Calculated properties

Compound; Method; Remark; Result
Sc3In on InAlAs2(001); r2SCAN; -; interfacial energy -1.18 J/m2
junction between CaZr0.75Sn0.25O3 and potassium tantalate, strained to SrTiO3 (001); a dielectric-dependent hybrid + spin-orbit coupling; this method failed a lab check: barrier for electrons; conduction band offset of the second layer with respect to the first layer -2.562 eV
Sr0.8Ti0.2O1.2 on gallium nitride; r²SCAN with hybrid band edges; "a learned potential made the glass; this method failed a lab check: barrier for electrons"; ΔE_c (insulator relative to the semiconductor) 1.675 eV
copper indium sulfide (101) (I-42d) deposited on zinc germanium phosphide (101) (I-42d), coincidence cell 2; r²SCAN+rVV10 with HSE06 band edges; this method missed its lab check; "valence band offset of the film with respect to the substrate -0.46 eV; conduction band offset of the film with respect to the substrate -1.14 eV"
hafnium silicate/crystalline copper interface, interfacial oxygen 7 nm⁻²; r²SCAN with HSE06 band edges; "a learned potential made the glass; doubtful"; hole Schottky barrier 2.79 eV
GaSb/In0.1875Ga0.8125As0.0625P0.125Sb0.8125 on GaSb(110); HSE06 + spin-orbit coupling; -; "conduction band offset of the second layer with respect to the first layer -0.291 eV; valence band offset of the first layer with respect to the second layer 0.075 eV; computed band gap E_g of the first layer 0.593 eV; computed band gap E_g of the second layer 0.377 eV"
lead(111) coating on tantalum monoboride (101); r²SCAN+rVV10; -; "interfacial work of separation 1.88 J/m2; work of adhesion W_ad (at most 2γ_metal) 0.93 J/m2; contact angle (CA) 0 deg; interlayer distance at the interface 2.11 Å"
magnesium oxide (100) (Fm-3m) grown on RbLuSe2(0001) (R-3m); r²SCAN+rVV10; -; "interfacial work of separation 0.17 J/m2; shortest distance across the interface 3.59 Å; interfacial dipole energy 0.21 eV"
I41/amd Sn(100) on Pm-3m RbGeI3(110); r²SCAN+rVV10; this method failed a lab check: work of separation; interfacial work of separation 0.29 J/m2
junction between Hg0.625Mg0.375S0.8125Se0.1875 and Zn0.625Cd0.375S0.5Te0.5, strained to InP (001); HSE06 + spin-orbit coupling; -; "conduction band offset of the second layer with respect to the first layer 0.941 eV; valence band offset of the first layer with respect to the second layer -0.618 eV; computed band gap E_g of the first layer 1.420 eV; computed band gap E_g of the second layer 1.742 eV"
germanium telluride (110) (Fm-3m) deposited on titanium trisulfide (001) (P21/m); r²SCAN+rVV10 with HSE06 band edges; -; "valence band offset of the film with respect to the substrate 0.91 eV; conduction band offset of the film with respect to the substrate 0.11 eV"
tin monoxide (001) (P4/nmm) deposited on zinc sulfide (100) (F-43m); r²SCAN+rVV10 with HSE06 band edges; -; "valence band offset of the film with respect to the substrate 0.96 eV; conduction band offset of the film with respect to the substrate -2.20 eV"